DFT results

With GGA-PBEsol, we obtain for the Ti_Nb defect in rhombohedral CsNbCl6 (caesium hexachloroniobate(V)) [R-3m] (substituted fraction x = 1/4) a calculated widest gap near the Fermi level of 1.852 eV and a calculated gap between filled and empty levels of 0.000 eV.